DFT results

According to DFT (r2SCAN), rhombohedral InGa₃Sb₃As in R3m, no. 160 has a volume of 28.8 Å³ per atom.
At the DFT (PBEsol) level, CaMnPH in P63mc (on the lattice of CaZnPH) shows a net moment of 1.00 μB per atom.
According to PBEsol+SOC, rhombohedral BiFeO3 in R3c has a net moment of 0.00 μB per atom. Measurements on BiFeO3 (perovskite) find a saturation moment per atom of 0.01 μB (in a saturating field, 5 K, weak ferromagnetism of canted antiferromagnet, epitaxial film, SQUID magnetometry).
At the DFT-LDA level, β-lithium nitride in P6₃/mmc, no. 194 (sheared by +1.5% between the [11-20] and [1-100] axes) shows a theoretical smallest direct gap of 2.113 eV.